First-principles data

Crystal & Case & Method & Remark & Incorporation energy per Dy dopant from C-type Dy2O3, with monoclinic ZrO2 as by-product [eV per Dy] & Doping-induced shift of the dopant-side vacuum level relative to the far-side vacuum level [eV] \\
\hline
free-standing ZrO2 slab (parent phase: polar orthorhombic Pca21, orientation: (100), cation layers: 6) & polar axis c, 1×2 cell, bare, doped with 2 Dy for Zr and 1 O vacancy per 51 Å² cell, dopants in the second cation layer & r²SCAN on r²SCAN+rVV10 geometries & not checked against measurements; the doped film is only metastable & 0.526 & -0.38 \\